Within DD-PBE0 on HSE06 geometries, a Ca<sub>Sn</sub> center in cassiterite (SnO<sub>2</sub>) (charge 0, spin 1, about C2v symmetry, nucleus: Sn with 6 O at 2.04 to 2.07 Å, 4.73 Å from the atom with the most spin, mean of 4 alike) (remark: the isotropic part lacks core polarization) is found to have an isotropic ¹¹⁹Sn hyperfine coupling a of 7.98 MHz and an axial ¹¹⁹Sn hyperfine coupling b (A∥ = a + 2b) of -0.51 MHz.